First-principles data

At the LAK level, ordered Hf$_{1.5}$Zr$_{0.5}$CN (Cmmm) shows a D(E) averaged from about 0.2 eV below to about 0.2 eV above E$_{F}$ of 0.214 states/eV per atom.
According to MS2, La2NiP2 (I4/mmm) (+3% biaxial strain in the (100) plane) has a D(E) averaged from about 0.2 eV below to about 0.2 eV above E$_{F}$ of 0.268 states/eV per atom.
At the TPSS level, bismuth oxytelluride (Bi$_{2}$O$_{2}$Te) (I4/mmm) (-1.6% biaxial strain parallel to (001)) shows a D(E) averaged from about 0.2 eV below to about 0.2 eV above E$_{F}$ of 0.062 states/eV per atom, a strain energy of 5.737 meV atom⁻¹ and an average in-plane stress (σ$_{xx}$ + σ$_{yy}$)/2 (tensile > 0) of -2.828 GPa.
According to DFT-HSE06, V$_{3}$Re intermetallic (Fm-3m) has a D(E) averaged from about 0.2 eV below to about 0.2 eV above E$_{F}$ of 0.817 states/eV per atom and a mean Fermi velocity ⟨v$_{F}$⟩ of 5.332 10⁵ m/s.